crystal  space group  case  theory  remark  result
SnSi2  Imma  -  vdW-DF  doubtful  average DOS within approximately ±0.2 eV of the Fermi level 0.072 states/eV per atom
α-titanium trichloride  -  atomically thin sheet, 1 layer  PBE+D3(BJ)  -  computed energy band gap 0.00 eV